First-principles data

[DFT-r2SCAN] Ti2Zr2SbAs in I4mm: principal component of the electric field gradient at the titanium site = -2.88 ×10²¹ V/m², Ti-site field-gradient asymmetry parameter = 0.31, unsigned quadrupole coupling constant (QCC) of Ti = 17.2 MHz, highest Ti NQR frequency = 3.66 MHz, principal component of the electric field gradient at the antimony site = 3.94 ×10²¹ V/m², Sb-site field-gradient asymmetry parameter = 0.00
[DFT-r2SCAN] PtMg2Si2 in C2/m: CIELAB lightness L* = 75, a* = 1, CIELAB yellow-blue coordinate b* = 0.00, C* (CIELAB color) = 1
[DFT-HSE06] Zn4NaAs3 in P6_3/mmc: computed lowest direct bandgap = 0.40 eV, computed band gap with SOC = 0.29 eV, computed smallest direct gap including spin–orbit coupling (SOC) = 0.29 eV
[DFT-r2SCAN] BiSc2As in P6_3/mmc: real part of the dielectric function at 633 nm = 12, ε″(633 nm) = 14
[DFT-r2SCAN] Ca2Zn3Al5 in P-4m2: ε″ (interband, 0.5 eV) = 23, ε″ (interband, 0.75 eV) = 32, ε″ (interband, 1 eV) = 35, ε″ (interband, 1.25 eV) = 22, ε″ (interband, 1.5 eV) = 25, ε″ (interband, 2 eV) = 32
[r2SCAN+rVV10] C12H14Cl2N2Sn in P2_1/c: single-crystal elastic constant C46 = -1.5 GPa
[DFT-r2SCAN] YTlNa2F8 in Pmmm: electron effective mass along [100] = 0.73 m_0, electron effective mass m_e* along the b direction = 1.1 m_0, effective electron mass in the c direction = 1.1 m_0
[r2SCAN+rVV10] C14H9Fe2O7PS2 in P-1: average QTAIM atomic volume of Fe = 9.6 Å^3, average QTAIM atomic volume of H = 5.9 Å^3, average QTAIM atomic volume of C = 11.0 Å^3, average QTAIM atomic volume of P = 4.9 Å^3, average QTAIM atomic volume of O = 19.6 Å^3, average QTAIM atomic volume of S = 24.2 Å^3